| formula | system | functional | remark | C_Q(¹⁷O) [MHz] | electric field gradient asymmetry parameter |
|---|---|---|---|---|---|
| amorphous InGaZnO4 of low density (5.53 g/cm³) | O atom (of a hydroxyl; neighbours Zn at 2.05 Å (which has 3 O), In at 2.14 Å (5 O); H at 0.973 Å; 0.97 Å from the defect) at interstitial H (charge -1; as a hydroxyl; nearest metals Zn at 2.6 Å, In at 2.8 Å, Ga at 2.9 Å, Ga at 2.9 Å and In at 3.1 Å) | HSE06 on r²SCAN geometries | such values missed their lab check; a learned potential made the glass; it may ionize in a larger cell; metals trap two of the electrons, and in HSE06 such forms are almost never as stable as charge +1 | -6.03 | 0.67 |